* monoclinic AuGeTaO5 (#15), on the lattice of AgGeTaO5: DFT-PBEsol (remark: doubtful) mean electronic relative permittivity 5.702, long-wavelength refractive index (mean over directions) 2.388
* cubic Mn3ZnC (#221), -2.4% biaxial strain in the (110) plane: MACE-MPA-0 (machine-learned potential) (remark: without LO-TO splitting) highest zone-center phonon 624 cm⁻¹
* Zn4S2SeTe (Pm): DFT-PBEsol lowest optical phonon at the zone centre (negative if imaginary) 45.86 cm⁻¹
* ScInSb2Se2Te4 (Pm): r²SCAN+D3(BJ) density 5.999 g/cm³, mean distance to the nearest neighbour 2.850 Å, lattice constant a 7.220 Å, lattice constant b 4.121 Å, lattice constant c 10.22 Å, β of the conventional cell 102.8 °